Simulation summary

Q: What does DFT (r2SCAN) give for Ni9AlGe2 in P4/mmm?
A: The average QTAIM charge of Ni is -0.28 e, the average QTAIM charge of Al is 2.05 e and the average QTAIM charge of Ge is 0.22 e.

Q: What does r²SCAN+U give for Rb3MnO3 in P21/c?
A: The average QTAIM charge of Rb is 0.81 e, the average QTAIM charge of Mn is 1.60 e and the average QTAIM charge of O is -1.35 e.

Task: estimate the r²SCAN+rVV10 result for BiNiTe in P3m1.
Answer: average QTAIM charge of Bi 0.38 e, average QTAIM charge of Ni -0.17 e and average QTAIM charge of Te -0.22 e

Task: estimate the r²SCAN+rVV10 result for Cs2LiNbS4 in P-1.
Answer: average QTAIM charge of Cs 0.82 e, average QTAIM charge of Li 0.89 e, average QTAIM charge of Nb 1.92 e and average QTAIM charge of S -1.11 e

Task: estimate the r²SCAN+rVV10 result for C11H9ClN2O4 in P-1.
Answer: average QTAIM charge of C 0.12 e, average QTAIM charge of H 0.09 e, average QTAIM charge of O -0.55 e, average QTAIM charge of N 0.17 e and average QTAIM charge of Cl -0.23 e

Q: What does DFT (r2SCAN) give for ScZrAg2 in P4mm?
A: The average QTAIM charge of Sc is 1.31 e, the average QTAIM charge of Zr is 0.29 e and the average QTAIM charge of Ag is -0.80 e.

Q: What does r²SCAN+U+rVV10 give for Na3Tl3NiBr8 in R-3m?
A: The average QTAIM charge of Na is 0.87 e, the average QTAIM charge of Tl is 0.67 e, the average QTAIM charge of Ni is 1.06 e and the average QTAIM charge of Br is -0.71 e.

Q: What does r²SCAN+rVV10 give for C9H10N2O in P-1?
A: The average QTAIM charge of C is 0.30 e, the average QTAIM charge of H is 0.11 e, the average QTAIM charge of O is -1.19 e and the average QTAIM charge of N is -1.33 e.

Q: What does r²SCAN+U give for Rb2LiMoF6 in Fm-3m?
A: The average QTAIM charge of Rb is 0.90 e, the average QTAIM charge of Li is 0.93 e, the average QTAIM charge of Mo is 2.13 e and the average QTAIM charge of F is -0.81 e.

Task: estimate the r²SCAN+rVV10 result for NaLaCdTe3 in Cmcm.
Answer: average QTAIM charge of Na 0.88 e, average QTAIM charge of La 1.73 e, average QTAIM charge of Cd 0.42 e and average QTAIM charge of Te -1.01 e

Q: What does r²SCAN+rVV10 give for Rb3PbGe2Cl9 in P-3m1?
A: The average QTAIM charge of Rb is 0.90 e, the average QTAIM charge of Pb is 1.29 e, the average QTAIM charge of Ge is 1.19 e and the average QTAIM charge of Cl is -0.71 e.

Task: estimate the DFT (r2SCAN) result for Ag5In4 in P-1.
Answer: average QTAIM charge of Ag -0.19 e and average QTAIM charge of In 0.24 e

Q: What does DFT (r2SCAN) give for Na(O2)2 in P4/mbm?
A: The average QTAIM charge of Na is 0.90 e and the average QTAIM charge of O is -0.22 e.

Q: What does DFT (r2SCAN) give for SrTi2F10 in C2/c?
A: The average QTAIM charge of Sr is 1.79 e, the average QTAIM charge of Ti is 2.54 e and the average QTAIM charge of F is -0.69 e.

Task: estimate the DFT (r2SCAN) result for KZn4(BO3)3 in P2/c.
Answer: average QTAIM charge of K 0.90 e, average QTAIM charge of Zn 1.35 e, average QTAIM charge of B 2.41 e and average QTAIM charge of O -1.51 e

Task: estimate the r²SCAN+U result for CsNpTaO6 in Imma.
Answer: average QTAIM charge of Cs 0.92 e, average QTAIM charge of Np 2.90 e, average QTAIM charge of Ta 3.06 e and average QTAIM charge of O -1.15 e